DFT results

With PBEsol on HSE06 geometries, we obtain for P on In's site next to P on In's site in zinc-blende InP (F-43m) (charge +1, spin 1/2, about C1 symmetry, nucleus: In with 4 P at 2.54 to 2.67 Å, 2.55 Å from the atom with the most spin) (remark: this charge is never the stable one) a ∫(ρ↑ − ρ↓) dV over the atom's Voronoi cell of 0.036 electrons.
With HSE06 hybrid DFT, we obtain for vanadium at the Hf position in tetragonal hafnium orthosilicate (I4₁/amd) (charge 0, spin 1/2, about D2d symmetry, nucleus: O with 1 Si at 1.63 Å and 2 Hf at 2.12 to 2.26 Å, 4.33 Å from the atom with the most spin, mean of 8 alike) a ¹⁷O A_iso of -0.21 MHz, an axial component of the ¹⁷O hyperfine tensor, (A∥ − A_iso)/2 of -0.19 MHz and a ∫(ρ↑ − ρ↓) dV over the atom's Voronoi cell of 0.000 electrons.
With rev-vdW-DF2, we obtain for an ordered monolayer of the amine C18H39N (R-NH2 → RNH2*, R = octadecyl) on bare CoSi2(111), ending in a Si-Co-Si trilayer (4.1 molecules per nm², 2 per cell) (remark: not checked against measurements; not every molecule is bonded to the surface) a SAM formation energy per molecule vs the unfunctionalized surface and gas-phase precursor (negative if exothermic) of -2.15 eV and an area-normalized reaction energy with respect to the uncoated substrate and the vapor (negative values favorable) of -8.8 eV/nm².
With ωB97M-V//PBE0-D3(BJ), we obtain for the gas-phase reaction TiCpH3 → TiCpH2 + H (remark: not checked against measurements) a Δ_rG (700 K, 1 bar) of 143 kJ mol⁻¹.
With RPBE-D3//r²SCAN+rVV10, we obtain for HBr adsorption on AlN(101̄0) bearing Al–OH and N–H terminations, one per top atom (coverage 1.08 per nm², reacted: split into Br (unbound) and H (on O), 1 Br-H bond opened) (remark: not checked against measurements; the surface is metastable, as it has a lower form; other products may be lower) an energy of reactive adsorption from the gas phase, negative for exothermic adsorption of -0.74 eV.
Calculations on an O atom (in C9H21O3Ti; bonded to C and Ti; accepting an H bond from O; one of 3 alike) of the adsorbed product of the step O-H* + Ti(OiPr)4 → O-Ti(OiPr)3* + iPrOH on hydroxylated wurtzite-phase ZnO(101̄0) carrying 3.0 terminal and 3.0 bridging OH with 3.0 co-adsorbed H₂O per nm² (coverage 0.75 × 10¹⁴ cm⁻²) with PBEsol ΔSCF on r²SCAN+rVV10 geometries (remark: not checked against measurements; the product may have lower forms) yield an O 1s binding energy shift referenced to the O bonded to C and Ti in gas-phase TTIP of -0.59 eV.
With RPBE//rev-vdW-DF2, we obtain for the reaction cyclo[CH(SiI₂)CHCHCHCH]* → cyclo[CH(SiI)CHCHCHCH]* + I* on Ni/Si-terminated NiSi(010) (axes b < a < c) (remark: not checked against measurements; a bond is so stretched that an adsorbate may be little more than its pieces) an energy change of the surface reaction, each species adsorbed on its own of -0.43 eV.
With HSE06 hybrid DFT, we obtain for Si dangling bond back-bonded to two Si and one O near the Al₂O₃/Si(001) interface (0.6 Å into the Si from interface 1, the upper (001) face of Si against Al2O3, total charge 0, reaction: Si-H + NH3 → Si-NH2 + H2) (remark: one path at one site in one model; the bonds that change differ from those named; the products have a lower arrangement; not checked against measurements) an E_a,rev of 0.47 eV and a reaction energy of 0.59 eV.
With r2SCAN meta-GGA, we obtain for the Te-Si pair (TeAs–SiAs) in zinc-blende gallium(III) arsenide (charge 0, Cs symmetry, local vibrational mode: the highest of 3) a mode kinetic energy fraction on the defect Si of 0.79, a mode KE fraction on one Ga (2.35 Å from defect Si) of 0.11, a squared amplitude of the normalised mass-weighted eigenvector on a Ga atom 2.37 Å from the defect Si, larger of 2 such values of 0.04, a fraction of the mode's kinetic energy on a Ga atom 2.37 Å from the defect's Si atom (smaller fraction of 2 such atoms) of 0.04 and a vibration angle of the defect's Si atom from a ⟨100⟩ direction of 14 degrees.
Calculations on the reaction SiH(NMe2)3 → SiH(NMe2)2* + NMe2* (dissociative adsorption) on adsorbate-free monoclinic HfO₂(1̄11) (1.31 nm² surface cell) with r²SCAN+rVV10 yield a zero-point vibrational energy (ZPVE) correction to the adsorption energy of the reactant before it reacts of -0.01 eV and a difference in zero-point energy between the product and the separated reactants (product minus reactants) of 0.01 eV.
Calculations on the aqueous cleavage of the Si-O bond of SiH(GeH3)2-OH (a cluster model of SiGe) by water (helped by H3PO4) (3 further explicit waters, etchant at 1 mol/L, associative path) with ωB97M-V/SMD//B3LYP-D4 (remark: this method missed its lab check) yield an E_elec(RC) rel. to isolated reactants of -42.9 kJ mol⁻¹, a relative electronic energy of TS1 (Si–O formation and 2 H transfers, separated reactants taken as zero) of 8.5 kJ mol⁻¹, an electronic energy of the intermediate adduct with respect to the isolated reactants of -2.4 kJ mol⁻¹, a ΔE(TS2, Si–O cleavage + H transfer) vs. separated reactants of -0.8 kJ mol⁻¹ and an electronic energy of the product complex relative to the isolated reactants of -41.7 kJ mol⁻¹.
Calculations on the reaction 7/4 TiI4(g) + 4 Si2Cl6(g) → TiSi(s) + 3/4 TiCl4(g) + 7 SiCl3I(g) with RPBE//rev-vdW-DF2 (remark: this method missed its lab check, putting depositions too far uphill) yield an electronic contribution to the reaction energy of 0.42 eV, a Gibbs free energy of reaction at 200 °C and 1 bar partial pressure of each gas of -1.01 eV, a Gibbs free energy of reaction at 300 °C and 1 bar partial pressure of each gas of -1.27 eV and a Gibbs free energy of reaction at 400 °C and 1 bar partial pressure of each gas of -1.53 eV.
With DFT (PBEsol), we obtain for a-Ir₅₀Ti₅₀ (melt-and-quench method) (remark: a learned potential made the glass) a mass per unit volume of 13.0 g cm⁻³.
With rev-vdW-DF2, we obtain for a single Al adatom on bare anatase TiO2(101) (remark: the same calculation in r2SCAN+rVV10 missed its lab check on barriers; the adatom is metastable, as it's lower once it enters or rearranges the surface; it lies within the top layers, so is no ordinary adatom) an adatom migration barrier for hopping in the most favourable direction of 1.351 eV and a hopping barrier in the direction with the second-lowest diffusion barrier of 1.999 eV.
Calculations on the aqueous cleavage of the Ge-Ge bond of Ge(OGeH3)(GeH3)2-GeH3 (a cluster model of germanium under its native oxide) by HF (1 M etchant, +3 explicit H2O, direct reaction, no adduct formed) with ωB97M-V/SMD//B3LYP-D4 (remark: this method missed its lab check) yield a reactant-complex free energy at 25 °C, referenced to the free reactants of 17.0 kJ mol⁻¹, a Gibbs free energy of TS1 (Ge–F formation, Ge–Ge cleavage and H transfer) relative to the separated reactants at 25 °C of 139.9 kJ mol⁻¹, a G_rel of the intermediate after bond scission and attachment of a new group to the center (25 °C, reference: separated reactants) of 122.0 kJ mol⁻¹ and a free energy of the product complex with respect to the isolated reactants at 25 °C of 2.4 kJ mol⁻¹.
Calculations on a C atom (in C5H5MgO3; bonded to H, 2 C and Mg) of the adsorbed product of the step O-Mg(C5H5)* + O3 → O-Mg(C5H5O3)* (earlier: MgCp2 binds at O-H and loses Cp as CpH) on hydroxyl-terminated MgO(111) with 13.1 bridging OH groups per square nanometer (coverage 1.09 × 10¹⁴ cm⁻²) with HSE06 ΔSCF on r²SCAN+rVV10 geometries (remark: not checked against measurements; the product may have lower forms) yield a C 1s binding energy shift relative to C bonded to H, 2 C and Mg in gas-phase MgCp2 of -3.40 eV.
Calculations on the reaction Mo(CH₂CHCH₂)₄(g) + SiH₄(g) → Mo(CH₂CHCH₂)₃(SiH₃)(g) + CH₃CHCH₂(g) with ωB97M-V//ωB97X-D3(BJ) (remark: not checked against measurements; part of the path wasn't followed, so the barrier may be higher) yield an enthalpy of activation at 298 K (singlet pathway, from separated reactants) of 104.8 kJ mol⁻¹.
Calculations on substitutional Bi on the Zr site in amorphous Zr₄₁Si₁₁N₄₈ (arithmetic mean over sites) with RPBE on r²SCAN geometries (remark: not checked against measurements; a learned potential made the glass; some hops end in hardly any well; some hops differ from the host atom's; sites were chosen for an easy hop of the host's atom) yield a ΔE_a vs Zr self-diffusion, vacancy hop (barrier difference − binding) of -0.79 eV.
With HSE06 hybrid DFT, we obtain for Sn on In's site next to Zn on In's site in bixbyite In2O3 (Ia-3) (charge +1, spin 1/2, on the In site with 6 O at a mean 2.19 Å and the In site with 6 O at a mean 2.19 Å, about C1 symmetry, nucleus: O with 4 In at 2.15 to 2.29 Å, 2.66 Å from the atom with the most spin) (remark: a lower, rearranged state exists) a l = 1 component of the spin population in the atom's PAW sphere of 0.080 electrons.
With r²SCAN+rVV10 with HSE06 band edges, we obtain for Cu in an interstitial position (Cuᵢ) in triclinic Ge₄SeS₃ (P1̄) (ordered phase of the alloy) (remark: a lower state may be missing; such peaks were too low in GaN) a luminescence peak if a centre of charge -1 captures a hole radiatively of 0.66 eV.
With r2SCAN meta-GGA, we obtain for a Zn atom (bonded to 4 O; 3.24 Å from the defect) at an O vacancy holding two H (charge 0; as two H on metals; the missing O was bonded to 2 In and 2 Zn; nearest metals Zn at 2.1 Å, In at 2.3 Å, In at 2.5 Å, In at 3.0 Å and Zn at 3.3 Å) in amorphous indium-zinc oxide (2:1 In:Zn) (remark: such values missed their lab check; a learned potential made the glass; includes a lasting rearrangement of the glass; the sign means little, as η is near 1) a ⁶⁷Zn quadrupole coupling C_Q (eQV_zz/h) of 9.0 MHz and an electric-field-gradient (EFG) asymmetry η of 0.93.
Calculations on a wurtzite Al₀.₈₆Sc₀.₁₄N(0001) film sandwiched between V-terminated VN(111) electrodes under short-circuit conditions (single-domain film 8 cation planes thick, atomically sharp contacts, less abundant cation ordered in zigzag chains, rock-salt VN strained to match the film, interface at the tail of the polarization vector) with r²SCAN+rVV10 (remark: not checked against measurements) yield an interface distance d from the film's terminal cations to the electrode's first atomic layer of 2.46 angstrom, a first-layer buckling of the electrode of 0.42 angstrom, a total Bader charge in the interface-side half of the electrode slab of 5.11 e/nm², an average net charge on the film's outermost nitrogen atoms from Bader analysis of -2.19 e and a maximum N–cation rumpling at the film's termination (positive for N outward) of 0.73 angstrom.
With PBE0-D3(BJ)//ωB97X-D3(BJ), we obtain for heterolytic Nb–tBu cleavage of gas-phase Nb(tBu)F₄ by electron impact, yielding NbF₄⁻ and the tert-butyl cation with the electron scattered (remark: not checked against measurements) a 0 K thermochemical limit for the reaction of 7.27 eV.
Calculations on Na on Ti's site in amorphous Ti42C17N41 (mean over sites) with PBEsol on r²SCAN geometries (remark: not checked against measurements; a learned potential made the glass; only 1 site gave a value; sites were chosen for an easy hop of the host's atom) yield an impurity–vacancy binding energy with a neighboring V_Ti (positive values mean attraction) of -0.04 eV.